DFT results

compound, symmetry, case, method, remark, result
corundum (Al2O3), -, "Sc_Al defect, 1 × 10²⁰ neutral defects per cubic centimeter", r2SCAN + T-matrix and Boltzmann transport, this method missed its lab check, mean phonon-defect scattering rate at 2 THz (mass perturbation only) 0.033 ns⁻¹; mean phonon-defect scattering rate at 3 THz (mass perturbation only) 0.20 ns⁻¹; mean phonon-defect scattering rate at 4 THz (mass perturbation only) 0.79 ns⁻¹; mean phonon-defect scattering rate at 6 THz (mass perturbation only) 9.7 ns⁻¹; mean phonon-defect scattering rate at 8 THz (mass perturbation only) 39 ns⁻¹; mean phonon-defect scattering rate at 12 THz (mass perturbation only) 24 ns⁻¹
rutile stannic oxide, P4_2/mnm, "substitutional Er on the Sn site, q = -1, defect density 1×10²⁰ cm⁻³, without phonon-carrier scattering", r2SCAN + T-matrix and Boltzmann transport, this method missed its lab check on dopants that give free carriers, mean phonon-defect scattering rate at 1.5 THz (mass perturbation only) 0.17 ns⁻¹; mean phonon-defect scattering rate at 2 THz (mass perturbation only) 0.71 ns⁻¹; mean phonon-defect scattering rate at 3 THz (mass perturbation only) 10 ns⁻¹; mean phonon-defect scattering rate at 4 THz (mass perturbation only) 13 ns⁻¹; mean phonon-defect scattering rate at 6 THz (mass perturbation only) 10 ns⁻¹; mean phonon-defect scattering rate at 8 THz (mass perturbation only) 8.0 ns⁻¹
cubic C, "Fd-3m, no. 227", "Al_C defect, charge state +1, 2 unpaired electrons, free-carrier scattering neglected, defect concentration 1 × 10²⁰ cm⁻³", r2SCAN + T-matrix and Boltzmann transport, "this method missed its lab check on dopants that give free carriers; leaves out scattering by the defect's spin or reorientation; rough, as its spin state depends on the k-points; sensitive to a small gap between the defect's levels", mean phonon-defect scattering rate at 4 THz (mass perturbation only) 0.071 ns⁻¹; mean phonon-defect scattering rate at 6 THz (mass perturbation only) 0.42 ns⁻¹; mean phonon-defect scattering rate at 8 THz (mass perturbation only) 1.6 ns⁻¹; mean phonon-defect scattering rate at 12 THz (mass perturbation only) 18 ns⁻¹; mean phonon-defect scattering rate at 16 THz (mass perturbation only) 95 ns⁻¹; mean phonon-defect scattering rate at 24 THz (mass perturbation only) 56 ns⁻¹
bixbyite In2O3, -, "vanadium at the In position, In(C2) site, q = +2, without phonon-carrier scattering, n_def = 1e20 cm⁻³", HSE06 (partly with r2SCAN force constants) + T-matrix and Boltzmann transport, the same calculation in r2SCAN missed its lab check on dopants that give free carriers, mean phonon-defect scattering rate at 0.5 THz (mass perturbation only) 0.0045 ns⁻¹; mean phonon-defect scattering rate at 1 THz (mass perturbation only) 0.068 ns⁻¹; mean phonon-defect scattering rate at 1.5 THz (mass perturbation only) 0.34 ns⁻¹; mean phonon-defect scattering rate at 2 THz (mass perturbation only) 1.0 ns⁻¹; mean phonon-defect scattering rate at 3 THz (mass perturbation only) 5.9 ns⁻¹; mean phonon-defect scattering rate at 4 THz (mass perturbation only) 24 ns⁻¹
4H-SiC, P63mc, "Ru on C's site, 4H polytype, quasi-cubic (k) C site, neutral, 1e20 defects/cm³", PBEsol (partly with r2SCAN force constants) + T-matrix and Boltzmann transport, "the same calculation in r2SCAN missed its lab check; from a small supercell, whose images affect the defect strongly", mean phonon-defect scattering rate at 2 THz (mass perturbation only) 1.1 ns⁻¹; mean phonon-defect scattering rate at 3 THz (mass perturbation only) 8.1 ns⁻¹; mean phonon-defect scattering rate at 4 THz (mass perturbation only) 55 ns⁻¹; mean phonon-defect scattering rate at 6 THz (mass perturbation only) 290 ns⁻¹; mean phonon-defect scattering rate at 8 THz (mass perturbation only) 74 ns⁻¹; mean phonon-defect scattering rate at 12 THz (mass perturbation only) 75 ns⁻¹
diamond cubic Si, Fd-3m, "Mn on Si's site, neutral, 3 unpaired electrons, 1e20 defects/cm³", PBEsol (partly with r2SCAN force constants) + T-matrix and Boltzmann transport, "the same calculation in r2SCAN missed its lab check; leaves out scattering by the defect's spin or reorientation; rough, as its electronic state depends on the k-points; rough, as an atom is too loosely held to be harmonic", mean phonon-defect scattering rate at 1 THz (mass perturbation only) 0.032 ns⁻¹; mean phonon-defect scattering rate at 1.5 THz (mass perturbation only) 0.19 ns⁻¹; mean phonon-defect scattering rate at 2 THz (mass perturbation only) 0.79 ns⁻¹; mean phonon-defect scattering rate at 3 THz (mass perturbation only) 18 ns⁻¹; mean phonon-defect scattering rate at 4 THz (mass perturbation only) 34 ns⁻¹; mean phonon-defect scattering rate at 6 THz (mass perturbation only) 20 ns⁻¹
rhombohedral GaInO4Zn, "R3m, no. 160", "Au_Ga defect, ordered model, charge q = 0, n_def = 1×10²⁰ cm⁻³", PBEsol (partly with r2SCAN force constants) + T-matrix and Boltzmann transport, "the same calculation in r2SCAN missed its lab check; the real, disordered material conducts heat much less well", mean phonon-defect scattering rate at 0.5 THz (mass perturbation only) 0.021 ns⁻¹; mean phonon-defect scattering rate at 1 THz (mass perturbation only) 0.38 ns⁻¹; mean phonon-defect scattering rate at 1.5 THz (mass perturbation only) 2.6 ns⁻¹; mean phonon-defect scattering rate at 2 THz (mass perturbation only) 11 ns⁻¹; mean phonon-defect scattering rate at 3 THz (mass perturbation only) 30 ns⁻¹; mean phonon-defect scattering rate at 4 THz (mass perturbation only) 39 ns⁻¹
zinc-blende GaP, "F-43m, no. 216", "C_P defect, defects of charge -1 at 1 × 10²⁰ cm⁻³, no scattering by free electrons or holes", HSE06 (partly with r2SCAN force constants) + T-matrix and Boltzmann transport, the same calculation in r2SCAN missed its lab check on dopants that give free carriers, mean phonon-defect scattering rate at 0.5 THz (mass perturbation only) 0.00064 ns⁻¹; mean phonon-defect scattering rate at 1 THz (mass perturbation only) 0.011 ns⁻¹; mean phonon-defect scattering rate at 1.5 THz (mass perturbation only) 0.060 ns⁻¹; mean phonon-defect scattering rate at 2 THz (mass perturbation only) 0.22 ns⁻¹; mean phonon-defect scattering rate at 3 THz (mass perturbation only) 2.1 ns⁻¹
zinc-blende AlP, "F-43m, no. 216", "Ti_Al defect, defects of charge +1 at 1 × 10²⁰ cm⁻³, no scattering by free electrons or holes", HSE06 (partly with r2SCAN force constants) + T-matrix and Boltzmann transport, the same calculation in r2SCAN missed its lab check on dopants that give free carriers, mean phonon-defect scattering rate at 1 THz (mass perturbation only) 0.021 ns⁻¹; mean phonon-defect scattering rate at 1.5 THz (mass perturbation only) 0.13 ns⁻¹; mean phonon-defect scattering rate at 2 THz (mass perturbation only) 0.53 ns⁻¹; mean phonon-defect scattering rate at 3 THz (mass perturbation only) 7.3 ns⁻¹; mean phonon-defect scattering rate at 4 THz (mass perturbation only) 28 ns⁻¹; mean phonon-defect scattering rate at 6 THz (mass perturbation only) 18 ns⁻¹
alpha-Ga2O3, "R-3c, no. 167", "N_O defect, defects of charge -1 at 1 × 10²⁰ cm⁻³, no scattering by free electrons or holes", r2SCAN + T-matrix and Boltzmann transport, this method missed its lab check on dopants that give free carriers, mean phonon-defect scattering rate at 1.5 THz (mass perturbation only) 0.00017 ns⁻¹; mean phonon-defect scattering rate at 2 THz (mass perturbation only) 0.00052 ns⁻¹; mean phonon-defect scattering rate at 3 THz (mass perturbation only) 0.0023 ns⁻¹; mean phonon-defect scattering rate at 4 THz (mass perturbation only) 0.0061 ns⁻¹; mean phonon-defect scattering rate at 6 THz (mass perturbation only) 0.0051 ns⁻¹; mean phonon-defect scattering rate at 8 THz (mass perturbation only) 0.092 ns⁻¹
m-HfO2, -, "P_O defect, threefold-coordinated O site, charge state +5, P relaxed off-site into an interstitial–vacancy-like configuration, free-carrier scattering neglected, defect concentration 1×10²⁰ cm⁻³", r2SCAN + T-matrix and Boltzmann transport, this method missed its lab check on dopants that give free carriers; the host's anharmonic force constants fit less well than usual, mean phonon-defect scattering rate at 1.5 THz (mass perturbation only) 0.0093 ns⁻¹; mean phonon-defect scattering rate at 2 THz (mass perturbation only) 0.029 ns⁻¹; mean phonon-defect scattering rate at 3 THz (mass perturbation only) 0.22 ns⁻¹; mean phonon-defect scattering rate at 4 THz (mass perturbation only) 2.1 ns⁻¹; mean phonon-defect scattering rate at 6 THz (mass perturbation only) 14 ns⁻¹; mean phonon-defect scattering rate at 8 THz (mass perturbation only) 27 ns⁻¹
diamond-cubic Ge, "Fd-3m, no. 227", "C_Ge defect, 1 × 10²⁰ neutral defects per cubic centimeter", r2SCAN + T-matrix and Boltzmann transport, this method missed its lab check, mean phonon-defect scattering rate at 0.5 THz (mass perturbation only) 0.0074 ns⁻¹; mean phonon-defect scattering rate at 1 THz (mass perturbation only) 0.12 ns⁻¹; mean phonon-defect scattering rate at 1.5 THz (mass perturbation only) 0.68 ns⁻¹; mean phonon-defect scattering rate at 2 THz (mass perturbation only) 4.0 ns⁻¹; mean phonon-defect scattering rate at 3 THz (mass perturbation only) 26 ns⁻¹; mean phonon-defect scattering rate at 4 THz (mass perturbation only) 38 ns⁻¹
wurtzite OZn, "P63mc, no. 186", "Mg_Zn defect, 1 × 10²⁰ neutral defects per cubic centimeter", r2SCAN + T-matrix and Boltzmann transport, this method missed its lab check; the longest shear waves are probably too slow, mean phonon-defect scattering rate at 0.5 THz (mass perturbation only) 0.0048 ns⁻¹; mean phonon-defect scattering rate at 1 THz (mass perturbation only) 0.068 ns⁻¹
β-N4Si3, -, "Sc_Si defect, defects of charge -1 at 1 × 10²⁰ cm⁻³, no scattering by free electrons or holes", r2SCAN + T-matrix and Boltzmann transport, this method missed its lab check on dopants that give free carriers; this method makes the pure crystal's conductivity far too high, mean phonon-defect scattering rate at 2 THz (mass perturbation only) 0.049 ns⁻¹; mean phonon-defect scattering rate at 3 THz (mass perturbation only) 0.36 ns⁻¹; mean phonon-defect scattering rate at 4 THz (mass perturbation only) 0.96 ns⁻¹; mean phonon-defect scattering rate at 6 THz (mass perturbation only) 8.5 ns⁻¹; mean phonon-defect scattering rate at 8 THz (mass perturbation only) 21 ns⁻¹; mean phonon-defect scattering rate at 12 THz (mass perturbation only) 19 ns⁻¹
cubic MgO, "Fm-3m, no. 225", "B_Mg defect, neutral, off-center B, 1 unpaired electron, defect concentration 1×10²⁰ cm⁻³", HSE06 (partly with r2SCAN force constants) + T-matrix and Boltzmann transport, the same calculation in r2SCAN missed its lab check; leaves out scattering by the defect's spin or reorientation, mean phonon-defect scattering rate at 2 THz (mass perturbation only) 0.027 ns⁻¹; mean phonon-defect scattering rate at 3 THz (mass perturbation only) 0.14 ns⁻¹; mean phonon-defect scattering rate at 4 THz (mass perturbation only) 0.43 ns⁻¹; mean phonon-defect scattering rate at 6 THz (mass perturbation only) 2.2 ns⁻¹; mean phonon-defect scattering rate at 8 THz (mass perturbation only) 9.2 ns⁻¹; mean phonon-defect scattering rate at 12 THz (mass perturbation only) 15 ns⁻¹
BN, F-43m, "Ta on B's site, neutral, 2 unpaired electrons, 1e20 defects/cm³", HSE06 (partly with r2SCAN force constants) + T-matrix and Boltzmann transport, the same calculation in r2SCAN missed its lab check; leaves out scattering by the defect's spin or reorientation; the force constants are rough, mean phonon-defect scattering rate at 3 THz (mass perturbation only) 8.3 ns⁻¹; mean phonon-defect scattering rate at 4 THz (mass perturbation only) 66 ns⁻¹; mean phonon-defect scattering rate at 6 THz (mass perturbation only) 710 ns⁻¹; mean phonon-defect scattering rate at 8 THz (mass perturbation only) 120 ns⁻¹; mean phonon-defect scattering rate at 12 THz (mass perturbation only) 57 ns⁻¹; mean phonon-defect scattering rate at 16 THz (mass perturbation only) 55 ns⁻¹
zinc-blende GeSi, F-43m, "Zr on Si's site, ordered model, neutral, Zr relaxed off the site, 1e20 defects/cm³", r2SCAN + T-matrix and Boltzmann transport, "this method missed its lab check; the real, disordered material conducts heat much less well", mean phonon-defect scattering rate at 0.5 THz (mass perturbation only) 0.0075 ns⁻¹; mean phonon-defect scattering rate at 1 THz (mass perturbation only) 0.14 ns⁻¹; mean phonon-defect scattering rate at 1.5 THz (mass perturbation only) 0.97 ns⁻¹; mean phonon-defect scattering rate at 2 THz (mass perturbation only) 5.9 ns⁻¹; mean phonon-defect scattering rate at 3 THz (mass perturbation only) 37 ns⁻¹; mean phonon-defect scattering rate at 4 THz (mass perturbation only) 17 ns⁻¹
cubic AlSb, "F-43m, no. 216", "B_Al defect, 1 × 10²⁰ neutral defects per cubic centimeter", PBEsol (partly with r2SCAN force constants) + T-matrix and Boltzmann transport, the same calculation in r2SCAN missed its lab check, mean phonon-defect scattering rate at 0.5 THz (mass perturbation only) 0.0015 ns⁻¹; mean phonon-defect scattering rate at 1 THz (mass perturbation only) 0.031 ns⁻¹; mean phonon-defect scattering rate at 1.5 THz (mass perturbation only) 0.41 ns⁻¹; mean phonon-defect scattering rate at 2 THz (mass perturbation only) 1.7 ns⁻¹; mean phonon-defect scattering rate at 3 THz (mass perturbation only) 0.96 ns⁻¹
wurtzite BeO, "P63mc, no. 186", "B_Be defect, q = -1, B relaxed off-site, no electron–phonon scattering, defect density 1e20 cm⁻³", HSE06 (partly with r2SCAN force constants) + T-matrix and Boltzmann transport, the same calculation in r2SCAN missed its lab check on dopants that give free carriers, mean phonon-defect scattering rate at 3 THz (mass perturbation only) 0.0019 ns⁻¹; mean phonon-defect scattering rate at 4 THz (mass perturbation only) 0.0060 ns⁻¹; mean phonon-defect scattering rate at 6 THz (mass perturbation only) 0.034 ns⁻¹; mean phonon-defect scattering rate at 8 THz (mass perturbation only) 0.13 ns⁻¹; mean phonon-defect scattering rate at 12 THz (mass perturbation only) 1.1 ns⁻¹; mean phonon-defect scattering rate at 16 THz (mass perturbation only) 1.1 ns⁻¹
c-BP, -, "In_B defect, 1 × 10²⁰ neutral defects per cubic centimeter", r2SCAN + T-matrix and Boltzmann transport, this method missed its lab check, mean phonon-defect scattering rate at 1.5 THz (mass perturbation only) 0.47 ns⁻¹; mean phonon-defect scattering rate at 2 THz (mass perturbation only) 1.8 ns⁻¹; mean phonon-defect scattering rate at 3 THz (mass perturbation only) 18 ns⁻¹; mean phonon-defect scattering rate at 4 THz (mass perturbation only) 220 ns⁻¹; mean phonon-defect scattering rate at 6 THz (mass perturbation only) 130 ns⁻¹; mean phonon-defect scattering rate at 8 THz (mass perturbation only) 77 ns⁻¹
zinc-blende AlAs, -, "Ga_Al defect, 1 × 10²⁰ neutral defects per cubic centimeter", HSE06 (partly with r2SCAN force constants) + T-matrix and Boltzmann transport, the same calculation in r2SCAN missed its lab check, mean phonon-defect scattering rate at 0.5 THz (mass perturbation only) 0.0053 ns⁻¹; mean phonon-defect scattering rate at 1 THz (mass perturbation only) 0.10 ns⁻¹; mean phonon-defect scattering rate at 1.5 THz (mass perturbation only) 0.76 ns⁻¹; mean phonon-defect scattering rate at 2 THz (mass perturbation only) 5.0 ns⁻¹; mean phonon-defect scattering rate at 3 THz (mass perturbation only) 24 ns⁻¹; mean phonon-defect scattering rate at 4 THz (mass perturbation only) 13 ns⁻¹
wurtzite AlN, P63mc, "C on Al's site, neutral, 1 unpaired electron, C relaxed off the site, 1e20 defects/cm³", PBEsol (partly with r2SCAN force constants) + T-matrix and Boltzmann transport, the same calculation in r2SCAN missed its lab check; leaves out scattering by the defect's spin or reorientation, mean phonon-defect scattering rate at 2 THz (mass perturbation only) 0.039 ns⁻¹; mean phonon-defect scattering rate at 3 THz (mass perturbation only) 0.19 ns⁻¹; mean phonon-defect scattering rate at 4 THz (mass perturbation only) 0.60 ns⁻¹; mean phonon-defect scattering rate at 6 THz (mass perturbation only) 3.3 ns⁻¹; mean phonon-defect scattering rate at 8 THz (mass perturbation only) 19 ns⁻¹; mean phonon-defect scattering rate at 12 THz (mass perturbation only) 62 ns⁻¹
zinc-blende AsGa, "F-43m, no. 216", "Cu_Ga defect, defects of charge -2 at 1 × 10²⁰ cm⁻³, no scattering by free electrons or holes", PBEsol (partly with r2SCAN force constants) + T-matrix and Boltzmann transport, the same calculation in r2SCAN missed its lab check on dopants that give free carriers; the change in the bonds probably reaches beyond the atoms calculated, mean phonon-defect scattering rate at 0.5 THz (mass perturbation only) 0.00011 ns⁻¹; mean phonon-defect scattering rate at 1 THz (mass perturbation only) 0.0022 ns⁻¹; mean phonon-defect scattering rate at 1.5 THz (mass perturbation only) 0.021 ns⁻¹; mean phonon-defect scattering rate at 2 THz (mass perturbation only) 0.18 ns⁻¹; mean phonon-defect scattering rate at 3 THz (mass perturbation only) 0.41 ns⁻¹; mean phonon-defect scattering rate at 4 THz (mass perturbation only) 0.067 ns⁻¹
cubic AsIn, "F-43m, no. 216", "Sn_As defect, defects of charge -1 at 1 × 10²⁰ cm⁻³, no scattering by free electrons or holes", r2SCAN + T-matrix and Boltzmann transport, this method missed its lab check on dopants that give free carriers; the host's gap nearly or wholly closes in this functional, mean phonon-defect scattering rate at 0.5 THz (mass perturbation only) 0.0096 ns⁻¹; mean phonon-defect scattering rate at 1 THz (mass perturbation only) 0.29 ns⁻¹; mean phonon-defect scattering rate at 1.5 THz (mass perturbation only) 4.3 ns⁻¹; mean phonon-defect scattering rate at 2 THz (mass perturbation only) 2.0 ns⁻¹